Crystal & Space group & Case & Functional & Remark & Result \\
\hline
Pd$_2$Al$_3$ & P-3m1 & off-stoichiometric, +0.2 at.% Al & r2SCAN + transition-state theory with r2SCAN vibrations & this method missed its lab check on diffusion in compounds; a lower path may exist & E$_a$ of Pd net-transport diffusivity (not tracer) at 300 °C, ⊥ c 3.00 eV; lg(D$_{⊥c}$/(cm²/s)) of Pd, net-transport non-tracer diffusivity, T = 100 °C -38.2; lg(D$_{⊥c}$/(cm²/s)) of Pd, net-transport non-tracer diffusivity, T = 300 °C -25.7; lg(D$_{⊥c}$/(cm²/s)) of Pd, net-transport non-tracer diffusivity, T = 400 °C -21.6; D$_0$ of Pd for net transport (not tracer), ⟂ c 5 cm²/s; activation volume for net-transport (non-tracer) diffusion of Pd in the basal plane -0.05 atomic volumes \\
PdSi & Pnma & 0.2 at.% excess Pd & PBEsol + transition-state theory with r2SCAN vibrations & the same calculation in r2SCAN missed its lab check on diffusion in compounds; a lower path may exist & local Arrhenius slope at 300 °C, as an activation energy, of the net-transport (not tracer) diffusivity of Pd in the b direction 0.92 eV; log₁₀(D$_b$ / cm² s⁻¹) for net Pd transport at 100 °C (non-tracer) -18.4; log₁₀(D$_b$ / cm² s⁻¹) for net Pd transport at 300 °C (non-tracer) -14.0; log₁₀(D$_b$ / cm² s⁻¹) for net Pd transport at 400 °C (non-tracer) -12.8 \\